DFT results

tetragonal Y2Pd4ZnGe3 (space group P-4m2, no. 115) by r²SCAN => C11 174 GPa, C12 79.0 GPa, C13 115 GPa, C33 172 GPa, C44 39.6 GPa, C66 25.8 GPa
hexagonal YPt2Zn3 (space group P6/mmm, no. 191) by r²SCAN => real dielectric function ε_1(633 nm) -10, absorptive part ε_2 of the complex permittivity for 633 nm light 7.4
orthorhombic LaY2Bi3 (space group Immm, no. 71) by r2SCAN+rVV10 => plasma energy 1.77 eV, rms band velocity at the Fermi level 6.07 ×10⁵ m/s, ρλ 96.9 ×10⁻¹⁶ Ω m², smallest principal plasma frequency 1.76 eV, Drude plasma energy (maximum over directions) 1.79 eV, electrical resistivity times electron mean free path (ρ·λ) for transport along the best axis 94.7 ×10⁻¹⁶ Ω m²
Y4RhIn3 (space group P4/mmm) by r²SCAN => imaginary part of the interband dielectric function at 0.5 eV 54, imaginary part of the interband dielectric function at 0.75 eV 39, imaginary part of the interband dielectric function at 1 eV 29, imaginary part of the interband dielectric function at 1.25 eV 27, imaginary part of the interband dielectric function at 1.5 eV 19, imaginary part of the interband dielectric function at 2 eV 16